RPBE//r2SCAN+rVV10 run on rearranged form of bare monoclinic HfO2(001), after adsorbing 5.7 HBr per nm², reaction HBr(g) → HBr(surface, split or whole), 1.05 nm² cell (remark: not checked against measurements; a rebuilt layer, which a real surface needn't reach) finished: mean ΔE_rxn from zero up to this coverage = -0.91 eV, mean reaction energy between 2.8 nm⁻² and this coverage = -0.65 eV